1. Cs$_4$FeO$_4$ (cesium iron oxide) (#14): r²SCAN+U bulk over shear modulus 2.38, longitudinal sound speed 2.72 km/s, transverse sound speed 1.41 km/s, mean sound speed 1.58 km/s, Debye temperature 163 K, minimum lattice thermal conductivity 0.37 W/(m K)
2. BaSrMgNbO6 (F-43m): DFT-r2SCAN field gradient Vzz (Ba) 0.00 ×10²¹ V/m², field gradient Vzz (Sr) 0.00 ×10²¹ V/m², field gradient Vzz (Mg) 0.00 ×10²¹ V/m², field gradient Vzz (Nb) 0.00 ×10²¹ V/m², field gradient Vzz (O) -2.84 ×10²¹ V/m², field gradient's asymmetry (O) 0.68
3. ordered In$_{0.5}$Al$_{0.5}$F$_2$ (#12): r²SCAN+rVV10 field gradient Vzz (In) 5.88 ×10²¹ V/m², field gradient's asymmetry (In) 0.88, quadrupole coupling size (In) 110 MHz, highest NQR line (In) 17.1 MHz, field gradient Vzz (Al) -1.82 ×10²¹ V/m², field gradient's asymmetry (Al) 0.97
4. Y-Ru-In compound Y$_2$Ru$_2$In (#127): DFT-r2SCAN interband ε2 (0.5 eV) 31, interband ε2 (0.75 eV) 40, interband ε2 (1 eV) 33, interband ε2 (1.25 eV) 27, interband ε2 (1.5 eV) 36, interband ε2 (2 eV) 27
5. BaSn$_2$S$_3$ (barium tin sulfide) (#15): DFT-HSE06 calculated band gap 1.48 eV
6. EuAg$_4$Sb$_2$ (europium silver antimonide) (#166): DFT-HSE06 calculated band gap 0.00 eV
7. Ca$_3$Fe$_3$N$_5$ (calcium iron nitride) (#2): DFT-r2SCAN net moment 0.00 μB per atom
8. K2BiF5 (Pnma): DFT-r2SCAN quadrupole coupling size (Bi) 106 MHz, highest NQR line (Bi) 16.7 MHz